First-principles data

rev-vdW-DF2 predicts that an ordered monolayer of the thiol C2H6S (R-SH → RS* + ½ H2, R = ethyl) on bare Co(0001) (4.76 molecules per nm², 1 per cell) (remark: not checked against measurements; uncertain by about 0.2 μB) has a ΔM_spin of the FM slab upon adsorption of -0.6 μB per molecule.